Computed values

[rev-vdW-DF2//r²SCAN+rVV10] Ru(EtCp)2 adsorbed on aminated monoclinic HfO2(001), with 3.8 bridging NH2 and 3.8 bridging OH per nm², molecularly adsorbed at 0.95 per nm² (remark: not checked against measurements; the surface is metastable, as it has a lower form): adsorption energy E_ads (negative = exothermic) = -0.78 eV
[HSE] hexagonal gallium nitride, B_Ga–V_Ga pair, lowest-energy configuration for each charge state (remark: the spin is unsure; not checked against measurements): acceptor ionization energy (0/−1) = 1.42 eV, pressure coefficient of ε(0/-1) − EV = -1 meV/GPa, d[EC − ε(0/-1)]/dP = 39 meV/GPa
[PBEsol on HSE06 geometries] monoclinic zirconia (P21/c, #14), Cl_O–F_O pair, charge -1, spin 1/2, on the O site with 3 Zr at a mean 2.09 Å and the O site with 3 Zr at a mean 2.09 Å, about C1 symmetry, nucleus: O with 4 Zr at 2.10 to 2.29 Å, 2.1 Å from the atom with the most spin (remark: this charge is never the stable one): isotropic part of the ¹⁷O hyperfine tensor = 1.39 MHz, A_dip(¹⁷O) (A∥ = A_iso + 2A_dip) = -5.35 MHz, CQ(¹⁷O) = 0.39 MHz, Voronoi spin population of the atom = 0.061 electrons
[DD-RSH-CAM] ordered Hf0.5Zr0.5O2 (P21, #4), K_i center, ordered alloy: nearest-neighbour distance dNN of K (neighbour: O), charge +1 = 2.28 Å, nearest-neighbour distance dNN of K (neighbour: O), charge 0 = 2.29 Å
[PBEsol on HSE06 geometries] 4H-SiC (P63mc), Mg on Si's site next to interstitial C, 4H polytype, charge -1, spin 1/2, on the quasi-cubic site of Si, about Cs symmetry, nucleus: Si with 4 C at 1.82 to 1.91 Å, 3.28 Å from the atom with the most spin, mean of 2 alike (remark: rough, as it's sensitive to the k-mesh; the isotropic part lacks core polarization): ²⁹Si isotropic hyperfine coupling constant = -13.6 MHz, ²⁹Si dipolar hyperfine coupling T (A∥ = a_iso + 2T) = -0.20 MHz
[LDA] HfSSe (S-Hf-Se from the bottom) on HfSe2 bilayer sliding from AbC AcB to AbC BaC stacking, stacking listed bottom to top, anions in uppercase, layers strained to a common in-plane lattice constant (remark: not checked against measurements; rough, as the gap is nearly or fully closed): Δ(V_vac,top − V_vac,bottom) = -139.7 mV, switchable 2D sheet polarization (half the size of the change in dipole per area normal to the plane) = 0.619 pC/m, activation energy for interlayer sliding from AbC BaC stacking = 11.82 meV per unit cell, areal sliding energy barrier out of AbC BaC stacking = 1.027 meV/Å², activation energy for interlayer sliding from AbC AcB stacking = 10.21 meV per unit cell, maximum restoring shear stress for interlayer sliding away from AbC BaC stacking = 236 MPa
[DD-RSH-CAM] stibnite (antimony trisulfide), Hf_Sb center, Wyckoff position 4c, coordinated by 5 S at an average distance of 2.70 Å: nearest-neighbour distance dNN of Hf (neighbour: S), charge +1 = 2.49 Å, Hf displacement from the ideal lattice site, charge state +1 = 0.13 Å, nearest-neighbour distance dNN of Hf (neighbour: S), charge -1 = 2.59 Å, Hf displacement from the ideal lattice site, charge state -1 = 0.32 Å
[B3LYP-D4/C-PCM] Si–N bond cleavage by aqueous OH⁻ in the silicon nitride cluster model SiF3-NHSiH3, associative pathway, 6 additional explicit waters, etchant concentration 1 mol/L (remark: this method missed its lab check; ωB97M-V's Si-N barriers are far below those from measured etch rates): ΔG at 25 °C from the lower to the upper of the two points defining the ωB97M-V barrier = 63.3 kJ/mol
[rev-vdW-DF2] reaction Hf(N(CH3)2)2(NH2)(Cp)* → Hf(N(CH3)2)(NH2)(Cp)* + N(CH3)2* on Hf/N-terminated HfN(100): Hf-N bond length in the transition state (breaking bond) = 3.58 Å, TS imaginary mode frequency with a frozen slab (absolute value) = 113 cm⁻¹, Bader charge on the adsorbate in the transition state (net) = -0.96 e, ZPE difference between transition state and initial state = -0.08 eV
[PBEsol ΔSCF on r²SCAN geometries] zinc-blende ZnS, Ag_Zn–V_S pair, charge +1, atom: Zn with 3 S at 2.24 to 2.26 Å, 2.9 Å from the defect (remark: such values missed their lab check, which had only other elements): Zn 2p core-level shift relative to the perfect crystal = 1.00 eV
[rev-vdW-DF2] adlayer of atomic Al on Al/Cu-terminated η2-CuAl(001) (axes b < c < a), lateral cell area: 1.23 nm² (remark: not checked against measurements): mean formation energy per adsorbate at 0.8 per nm², against Al(s) = 0.15 eV, mean formation energy per adsorbate at 2.4 per nm², against Al(s) = -0.02 eV, mean formation energy per adsorbate at 4.1 per nm², against Al(s) = -0.03 eV, mean formation energy per adsorbate at 6.5 per nm², against Al(s) = -0.03 eV, mean formation energy per adsorbate at 8.1 per nm², against Al(s) = -0.03 eV, mean formation energy per adsorbate at 10.6 per nm², against Al(s) = -0.02 eV
[r²SCAN+rVV10 on rescaled rev-vdW-DF2 geometries] Ti substituting for one Ru atom in the first layer of the Ru(10-11) surface (remark: the same calculation in rev-vdW-DF2 missed its lab check on pure metals): energy to replace one ruthenium atom with titanium using the elemental solids as reservoirs = -1.57 eV, E_segr from a like site at 4.4 Å depth to this site (negative if exothermic) = -0.41 eV
[r²SCAN] ferroelectric lithium niobate, Fe_i center (remark: a lower state may be missing; the guest may have taken a host atom's site): unpaired-spin count for q = +5 = 3, unpaired-spin count for q = +3 = 5, unpaired-spin count for q = +2 = 4, unpaired-spin count for q = +1 = 3, Fe site-projected magnetic moment inside the PAW augmentation sphere, defect charge +5 = 2.48 μB, Fe site-projected magnetic moment inside the PAW augmentation sphere, defect charge +3 = 4.10 μB
[r²SCAN+rVV10] Si32P4O74 model of phosphosilicate glass with one phosphorus atom per eight silicon atoms, reaction Si-O + CH3OH → Si-OCH3 + H-O of one molecule with one Si-O bond, breaking one 1.63 Å bond picked so that both TS and product lie low in energy, where the target Si has 4 bonds to O and the outgoing O has 2 to Si meeting at 126° (remark: barely checked against measurements; the glass is a bond-switching model; probably about 0.2 eV too low, to judge by coupled cluster on molecules): energy of the transition state with respect to the separated reactants (free molecule and glass) = 0.21 eV, ΔE‡ relative to the molecule's lowest minimum beside the bond = 0.71 eV
[PBEsol on r²SCAN geometries] β-Si3N4(0001) with 6.0 NH2 and 6.0 NH per nm², one impact of a neutral 50 eV Ar atom, incident along the normal, aimed at a point 0.1 Å from the highest Si atom, on a line that passes 0.52 Å from H 0.9 Å above the top and 0.98 Å from N at the top, slab at 0 K, at the moment of the greatest force on the projectile (remark: not checked against measurements; one trajectory, not a mean): relative potential energy (reference: substrate at rest, projectile far from the surface) = 22.09 eV
[ωB97M-V//r²SCAN+rVV10] non-crystalline SiO2 with 4.1 surface OH per nm², reaction O-H* + O-Mn(C5H5)* → (O)2Mn* + CpH (later ligand exchange; following O-H* + MnCp2 → O-Mn(C5H5)* + CpH; the grafted Mn is bonded to one O and one OH of the surface), lateral cell area of 1.45 nm² (remark: r2SCAN+rVV10 missed its lab check on barriers; one patch of a glass that a learned potential made): activation energy = 0.82 eV, reverse activation energy from the adsorbed products = 0.71 eV, overall energy barrier including desorption (largest rise from any state to a later one) = 1.40 eV